Simulation summary

When HfPtS2Te2 [Pm] is calculated with r2SCAN+rVV10, the calculated band-gap energy is 0.00 eV.